Calculated properties

GGA-PBEsol predicts that chalcopyrite silver gallium diselenide(110) (film thickness 6.3 Å) (remark: doubtful) has a smallest interatomic separation of 2.314 Å.

GGA-PBEsol predicts that Sn3Ge3SeS2Te3 (Cm) has a smallest interatomic separation of 2.735 Å.

GGA-PBEsol gives CoNiSi4 (C2/m) a smallest interatomic separation of 2.278 Å.

GGA-PBEsol predicts that AgCaZn (C2/m) has a smallest interatomic separation of 2.566 Å.

GGA-PBEsol gives AsNi2P (C2/m) a smallest interatomic separation of 2.242 Å.